Calculated properties

manganese aluminum (MnAl) (Pm-3m, #221), Mn-site In, 1 of 16 replaced by r²SCAN -> energy of substitution 1.89 eV
Ba2IrO6 (Fm-3m), neutral Ba interstitial, 72-atom cell by r²SCAN+SOC -> electronic density of states near the Fermi level (within about 0.4 eV) 0.530 states/eV per atom